First-principles data

HSE06 hybrid DFT run on rhombohedral Mo3AsP2 (R32, #155) finished: calculated Eg = 0.00 eV
HSE06 hybrid DFT run on Mg2BeHgZn2Te6 (C2) finished: calculated Eg = 2.10 eV
HSE06 hybrid DFT run on β-TaNO finished: calculated Eg = 3.14 eV [expt.: band gap 2.5 eV (approximate value)]
HSE12 run on monoclinic Mg2VO3 (C2/m, #12) finished: calculated Eg = 3.47 eV
BLYP run on trigonal BaLuO6I (P312, #149), +1% biaxial strain in the (0001) plane finished: calculated Eg = 0.99 eV
MS0 run on monoclinic PbZn3Se2Te2 (Cm, #8) finished: calculated Eg = 1.04 eV
r2SCAN meta-GGA run on SrPbN2 (I-42d) finished: calculated Eg = 0.60 eV
r2SCAN meta-GGA run on tetragonal LiBrF4 (I-4, #82) finished: calculated Eg = 3.84 eV
optB88-vdW run on orthorhombic AuCu2Ag (Pmmm, #47) finished: calculated Eg = 0.00 eV
vdW-DF-C09 run on Pt3TeS5 (Cm) finished: calculated Eg = 0.00 eV
DFT (PBEsol) run on Mn2CoIn (F-43m), -1.5% biaxial strain in the (111) plane (remark: not the ground state) finished: calculated Eg = 0.00 eV
DFT (PBEsol) run on orthorhombic PtPd3Ge2Si2 (Amm2, #38), on the lattice of PtNi3Ge2Si2 finished: calculated Eg = 0.00 eV